Computed values

Task: estimate the HSE06 result for inverse spinel zinc orthostannate (Imma).
Answer: a-axis lattice thermal conductivity at 300 K (BTE, HSE06) 10.97 W m⁻¹ K⁻¹, lattice thermal conductivity along the b axis at 300 K from the Boltzmann transport equation with HSE06 14.38 W m⁻¹ K⁻¹, lattice thermal conductivity along the c axis at 300 K (BTE, HSE06) 10.80 W m⁻¹ K⁻¹, cutoff MFP giving half of the total lattice thermal conductivity at 300 K by the BTE with the HSE06 hybrid functional 132.7 nm, isotropic average of κ_l at 300 K in the absence of isotopic disorder (HSE06 Boltzmann transport calculation) 12.26 W m⁻¹ K⁻¹ and 4ph share of the total scattering rate of heat-carrying phonons at 300 K (HSE06 phonon BTE) 7.0 %

Task: estimate the r2SCAN+rVV10 with the gap of HSE06, with independent particles result for Hg2CdSeS2 (Cmc2_1).
Answer: highest principal refractive index n_max (1550 nm) 3.05